Calculated properties

According to HSE06, As on Hf's site in amorphous HfAl2O5 (mean over sites) (remark: this method failed its lab check; a learned potential made the glass) has an effective correlation energy U (charge 0) of -0.87 eV.

At the r2SCAN level, glassy Fe-B-Co (14 at.% B and 14 at.% Co, balance Fe) (remark: a learned potential made the glass) shows a harmonic heat capacity (500 K) of 0.475 J/(g K) and a harmonic heat capacity (600 K) of 0.482 J/(g K).

According to r²SCAN+rVV10, Te-Sb-Ge glass (34 at.% Sb and 29 at.% Ge, balance Te) (remark: a learned potential made the glass; this method failed its lab check; its conductivities tend to be low) has a Allen-Feldman thermal conductivity at 300 K of 0.158 W/(m K) and a thermal diffusivity at 300 K of 0.124 mm²/s.

At the HSE06 level, the I_{N} defect in SiN1.333 glass (mean value for the sites sampled) (remark: this method missed its lab check in oxides; a learned potential made the glass; only 2 of 6 sites gave a value) shows a vertical level above valence band (charge +1 to +2) of 0.13 eV, a vertical level below conduction band (charge +1 to +2) of 4.02 eV, a vertical level above valence band (charge +1 to 0) of 2.66 eV and a vertical level below conduction band (charge +1 to 0) of 1.48 eV.

According to r2SCAN, glassy Ca-Ti-Fe (20 at.% Ti and 12 at.% Fe, balance Ca) (remark: a learned potential made the glass; the alloy has partly unmixed; some cells are partly ordered) has a density of 2.11 g/cm³.

According to HSE06, electrons trapped by the film itself in amorphous Sc2O3 (mean over sites) (remark: this method failed its lab check; a learned potential made the glass) has a transition level above valence band (0/-1) of 4.99 eV, a transition level below conduction band (0/-1) of 0.50 eV, a transition level above valence band (-1/-2) of 5.36 eV, a transition level below conduction band (-1/-2) of 0.13 eV, a transition level above valence band (0/-2) of 5.17 eV and a transition level below conduction band (0/-2) of 0.31 eV.

According to r²SCAN+rVV10, Te-Ga-Ge glass (9 at.% Ga and 7 at.% Ge, balance Te) (remark: a learned potential made the glass; this method failed its lab check; its conductivities tend to be low) has a Allen-Feldman thermal conductivity at 300 K of 0.132 W/(m K) and a thermal diffusivity at 300 K of 0.115 mm²/s.

At the r²SCAN+rVV10 level, Se-Ge-Te glass (24 at.% Ge and 14 at.% Te, balance Se) (remark: a learned potential made the glass; this method failed its lab check; its conductivities tend to be low) shows a Allen-Feldman thermal conductivity at 300 K of 0.128 W/(m K) and a thermal diffusivity at 300 K of 0.104 mm²/s.

According to r²SCAN+rVV10, ITZO glass (Sn:In:Zn = 50:25:25) (remark: a learned potential made the glass) has a density of 6.426 g/cm³, a Young's modulus of 102.106 GPa, a mean coordination of the cations of 5.441, a mean bond length of 2.077 Å and a formation energy of -1.713 eV/atom.

According to r2SCAN, glassy Ni-P-Pt-Au (25 at.% P, 16 at.% Pt and 15 at.% Au, balance Ni) (remark: a learned potential made the glass) has a harmonic heat capacity (500 K) of 0.256 J/(g K) and a harmonic heat capacity (600 K) of 0.259 J/(g K).

At the r2SCAN level, the Cl_{O} defect in ZnSnO3 glass (site mean, ε_F = ε_VBM, chemical potentials taken from the total energies of the Cl2 and O2 molecules) (remark: the same calculation in HSE06 failed its lab check; a learned potential made the glass; only 2 of 6 sites gave a value) shows a formation energy (charge 0) of 2.67 eV.

According to r²SCAN+rVV10, SiN1.083 glass (mass density 2.982 g cm⁻³) (remark: a learned potential made the glass; this method failed its lab check; its conductivities tend to be low) has a Allen-Feldman thermal conductivity at 300 K of 1.34 W/(m K) and a thermal diffusivity at 300 K of 0.648 mm²/s.

According to r²SCAN+rVV10, amorphous Si79Al21 oxynitride with 13% N (remark: a learned potential made the glass; the cells have voids) has a harmonic heat capacity (500 K) of 0.976 J/(g K) and a harmonic heat capacity (600 K) of 1.04 J/(g K).

According to r²SCAN+rVV10, silicon aluminum barium oxide glass (Si0.49Al0.26Ba0.25O1.62) (remark: a learned potential made the glass) has a mean Born charge (Al) of 2.66 e, a mean Born charge (Ba) of 2.60 e, a mean Born charge (O) of -1.76 e and a mean Born charge (Si) of 3.09 e.

According to r²SCAN with HSE06's shift, amorphous Hf56Ba44 oxynitride with 33% N (remark: a learned potential made the glass) has a theoretical Tauc gap of 3.434 eV and a refractive index at 633 nm of 2.126.

At the r2SCAN level, the Si_{Y} defect in Y2O3 glass (site average at E_F = E_v, reservoirs: elemental Si and hcp Y metal) (remark: the same calculation in HSE06 failed its lab check; a learned potential made the glass) shows a formation energy (charge +1) of 0.09 eV, a formation energy (charge 0) of 3.77 eV and a formation energy (charge -1) of 6.99 eV.